Computed values

With a mean-field microkinetic model on rev-vdW-DF2 (worse than guessing on published processes), we obtain for the Rh(Me-amd)(CO)2/N2O process for thermal Rh ALD on Rh(111) (doses: 10 Pa for 2 s then 100 Pa for 10 s, with 5 s purges, Me-amd: N,N'-dimethylacetamidinate) (remark: this model missed its lab check; the model has no sink for the precursor's carbon, so any that stays limits growth; no sign that the precursor is stable; the precursor may go on decomposing, so the real window may end far lower; the film may be impure) a top of the ALD temperature window over a 50 to 400 °C sweep of 300 °C.